First-principles data

## ScVCo (Imma)
r2SCAN meta-GGA results
spectral width of the hyperbolic regime: 0.00 eV
mean imaginary part of the interband dielectric function from 800 to 2500 nm: 45

## La8CuGa2 (#12)
r2SCAN meta-GGA results
spectral width of the hyperbolic regime: 0.00 eV
mean imaginary part of the interband dielectric function from 800 to 2500 nm: 54

## Ag5SnSe6 (#12)
r2SCAN meta-GGA results
spectral width of the hyperbolic regime: 0.00 eV
mean imaginary part of the interband dielectric function from 800 to 2500 nm: 30

## PdAu2Ga4 (#12)
r2SCAN meta-GGA results
spectral width of the hyperbolic regime: 0.00 eV
mean imaginary part of the interband dielectric function from 800 to 2500 nm: 47

## Sr2Ir3PtGa4 (#115)
r2SCAN meta-GGA results
spectral width of the hyperbolic regime: 0.00 eV
mean imaginary part of the interband dielectric function from 800 to 2500 nm: 37

## Fe3Co2Ni3 (Immm)
r2SCAN meta-GGA results
spectral width of the hyperbolic regime: 0.00 eV
mean imaginary part of the interband dielectric function from 800 to 2500 nm: 28

## ScAg6Zn5 (#65)
r2SCAN meta-GGA results
spectral width of the hyperbolic regime: 0.00 eV
mean imaginary part of the interband dielectric function from 800 to 2500 nm: 54

## SrAuGa (#44)
r2SCAN meta-GGA results
spectral width of the hyperbolic regime: 0.00 eV
mean imaginary part of the interband dielectric function from 800 to 2500 nm: 24

## MnRhAu2 (#123)
r2SCAN meta-GGA results
spectral width of the hyperbolic regime: 0.00 eV
mean imaginary part of the interband dielectric function from 800 to 2500 nm: 34

## Mg3Rh5B2 (#127)
r2SCAN meta-GGA results
spectral width of the hyperbolic regime: 0.00 eV
mean imaginary part of the interband dielectric function from 800 to 2500 nm: 29

## ZnInGa6 (#123)
r2SCAN meta-GGA results
spectral width of the hyperbolic regime: 0.00 eV
mean imaginary part of the interband dielectric function from 800 to 2500 nm: 93

## Nb6MoPt (#139)
r2SCAN meta-GGA results
spectral width of the hyperbolic regime: 0.00 eV
mean imaginary part of the interband dielectric function from 800 to 2500 nm: 64